DFT-LDA predicts that Mo4SSe5Te2 (space group P3m1) (P3m1 order with 4% unlike pairs) (remark: doubtful: it includes the strain energy of another functional's geometry) has an energy relative to the P3m1 order with 12% unlike pairs of 1.090 meV/atom.
DFT (PBE) gives WMoN$_2$ (space group P6$_3$/mmc) (remark: doubtful: it includes the strain energy of another functional's geometry) an energy relative to the P3m1 order with 12% unlike pairs of -43.76 meV/atom.